Calculated properties

AgPS (Pnma); PET-OMAD-S (machine-learned potential); average volume per atom 20 Å³ per atom
VSrI4 (P2/m, monoclinic); r2SCAN+D3(BJ); average volume per atom 39 Å³ per atom